Simulation summary

ClNZr [#166], neutral Zr monovacancy (V_Zr), 24-atom cell by PBE+D3(BJ) (remark: doubtful: the cell may not be fully relaxed) → mean radial displacement of the defect's first coordination shell (positive outward) 0.123 angstrom, maximum host-atom displacement 0.153 angstrom
Ag2BaO2 [#141], neutral Ag monovacancy (V_Ag), 30-atom cell by r²SCAN → mean radial displacement of the defect's first coordination shell (positive outward) 0.220 angstrom, maximum host-atom displacement 0.247 angstrom
MgAg [P3m1], neutral Mg vacancy (site 2 of 6), 48-atom cell by PBEsol → mean radial displacement of the defect's first coordination shell (positive outward) -0.023 angstrom, maximum host-atom displacement 0.056 angstrom
GeSi13 [#8], neutral Ge-on-Si antisite defect (Ge_Si) (site 3 of 13), 42-atom cell by PBEsol → mean radial displacement of the defect's first coordination shell (positive outward) 0.035 angstrom, maximum host-atom displacement 0.036 angstrom
CuPt-type In0.5Ga0.5P, neutral P monovacancy (V_P) (next to 3 Ga and 1 In), under +1.5% of biaxial strain in the (0001) plane ({111} on the underlying cubic axes), 28-atom cell by PBE → mean radial displacement of the defect's first coordination shell (positive outward) -0.019 angstrom, maximum host-atom displacement 0.770 angstrom
Ni2P [#189], neutral P-on-Ni antisite defect (P_Ni) (11-fold site), 27-atom cell by PBEsol → mean radial displacement of the defect's first coordination shell (positive outward) 0.033 angstrom, maximum host-atom displacement 0.306 angstrom
ordered ZrGe0.5Si0.5O4 [#82], neutral Zr monovacancy (V_Zr) (site 1 of 2), 24-atom cell by PBE → mean radial displacement of the defect's first coordination shell (positive outward) 0.206 angstrom, maximum host-atom displacement 0.473 angstrom
CoSbV [#216], neutral Co-on-vanadium antisite defect (Co_V), 24-atom cell by PBEsol (remark: doubtful) → mean radial displacement of the defect's first coordination shell (positive outward) 0.121 angstrom, maximum host-atom displacement 0.121 angstrom
ordered Ge0.7Si0.3 [#160], neutral Ge monovacancy (V_Ge) (site 1 of 7), 40-atom cell by PBE → mean radial displacement of the defect's first coordination shell (positive outward) -0.625 angstrom, maximum host-atom displacement 2.121 angstrom
TiW2CN2 [P-6m2], neutral W-on-Ti antisite, 24-atom cell by r²SCAN → mean radial displacement of the defect's first coordination shell (positive outward) -0.012 angstrom, maximum host-atom displacement 0.021 angstrom
MoN2Zr [#187], neutral Zr monovacancy (V_Zr), 36-atom cell by PBEsol → mean radial displacement of the defect's first coordination shell (positive outward) 0.062 angstrom, maximum host-atom displacement 0.073 angstrom
AlGa2In3P6 [#156], neutral Al-on-In antisite defect (Al_In) (site 3 of 3), 36-atom cell by PBE → mean radial displacement of the defect's first coordination shell (positive outward) -0.146 angstrom, maximum host-atom displacement 0.178 angstrom
AlAsGaN [#156], neutral As monovacancy (V_As) (next to 3 Al and 1 Ga), 32-atom cell by r²SCAN → mean radial displacement of the defect's first coordination shell (positive outward) -0.082 angstrom, maximum host-atom displacement 0.586 angstrom
TaNbO5 [Pmm2], neutral O vacancy (site 2 of 7), 28-atom cell by PBE → mean radial displacement of the defect's first coordination shell (positive outward) 0.089 angstrom, maximum host-atom displacement 0.357 angstrom
ordered Ba0.5Sr0.5Zr0.5Ti0.5O3 [#216], neutral Zr-on-Ba antisite defect (Zr_Ba), 40-atom cell by r²SCAN → mean radial displacement of the defect's first coordination shell (positive outward) -0.106 angstrom, maximum host-atom displacement 0.106 angstrom
HfZrO4 [Pmn21], neutral Zr vacancy, 24-atom cell by r²SCAN → mean radial displacement of the defect's first coordination shell (positive outward) 0.178 angstrom, maximum host-atom displacement 0.463 angstrom
MoSSe [#164], neutral Se monovacancy (V_Se), 24-atom cell by r2SCAN+D3(BJ) → mean radial displacement of the defect's first coordination shell (positive outward) -0.055 angstrom, maximum host-atom displacement 0.056 angstrom
4H-CSi, neutral C-on-Si antisite defect (C_Si) (site 1 of 2), 32-atom cell by PBE → mean radial displacement of the defect's first coordination shell (positive outward) -0.184 angstrom, maximum host-atom displacement 0.208 angstrom
C2CrTi [#166], neutral Ti monovacancy (V_Ti), 28-atom cell by r²SCAN → mean radial displacement of the defect's first coordination shell (positive outward) -0.016 angstrom, maximum host-atom displacement 0.225 angstrom
Ta2Mo2AsP3 [Cm], neutral Ta vacancy (site 1 of 2), 24-atom cell by r²SCAN → mean radial displacement of the defect's first coordination shell (positive outward) -0.093 angstrom, maximum host-atom displacement 0.131 angstrom
ordered Sn0.1Si0.9 [#8], neutral Sn-on-Si antisite defect (Sn_Si) (site 1 of 9), 30-atom cell by r²SCAN → mean radial displacement of the defect's first coordination shell (positive outward) 0.172 angstrom, maximum host-atom displacement 0.214 angstrom
Li5Cl4Br [Immm], neutral Li vacancy (site 3 of 3), 30-atom cell by PBEsol → mean radial displacement of the defect's first coordination shell (positive outward) 0.030 angstrom, maximum host-atom displacement 0.114 angstrom
InGa5P5As [P3m1], neutral Ga-on-As antisite, 48-atom cell by PBE → mean radial displacement of the defect's first coordination shell (positive outward) 0.012 angstrom, maximum host-atom displacement 0.084 angstrom
InGa2Al2As5 [Cm], neutral Al vacancy (site 1 of 2), 30-atom cell by PBEsol → mean radial displacement of the defect's first coordination shell (positive outward) -0.225 angstrom, maximum host-atom displacement 0.323 angstrom
Co2Si2Zr [#139], neutral Co-on-Si antisite defect (Co_Si), 25-atom cell by PBEsol → mean radial displacement of the defect's first coordination shell (positive outward) -0.039 angstrom, maximum host-atom displacement 0.060 angstrom
ordered In0.5Ga0.5Se0.5Te0.5 [#156], neutral Se-on-Te antisite defect (Se_Te) (next to 3 Ga), 32-atom cell by PBE+D3(BJ) → mean radial displacement of the defect's first coordination shell (positive outward) -0.065 angstrom, maximum host-atom displacement 0.066 angstrom
O5ScSiY [#5], neutral O monovacancy (V_O) (site 9 of 10), 32-atom cell by r²SCAN → mean radial displacement of the defect's first coordination shell (positive outward) -0.197 angstrom, maximum host-atom displacement 0.198 angstrom
Ge6S3Se2Te [#156], neutral Se monovacancy (V_Se) (site 1 of 2), 36-atom cell by PBEsol → mean radial displacement of the defect's first coordination shell (positive outward) -0.136 angstrom, maximum host-atom displacement 0.269 angstrom
In4GaP3As2 [Cm], neutral P-on-In antisite (site 1 of 4), 30-atom cell by PBEsol → mean radial displacement of the defect's first coordination shell (positive outward) -0.112 angstrom, maximum host-atom displacement 0.148 angstrom
ordered Zr0.5Ti0.5O2 [#26], neutral Ti monovacancy (V_Ti), 24-atom cell by PBEsol → mean radial displacement of the defect's first coordination shell (positive outward) 0.324 angstrom, maximum host-atom displacement 1.122 angstrom
ordered In0.5Ga0.5As0.5Sb0.5 [#156], neutral Ga monovacancy (V_Ga) (next to 4 As), 32-atom cell by PBE → mean radial displacement of the defect's first coordination shell (positive outward) -0.112 angstrom, maximum host-atom displacement 0.510 angstrom
ordered Si2.5Ge0.5N4 [#6], neutral N monovacancy (V_N) (site 8 of 8), 28-atom cell by PBE → mean radial displacement of the defect's first coordination shell (positive outward) -0.075 angstrom, maximum host-atom displacement 0.155 angstrom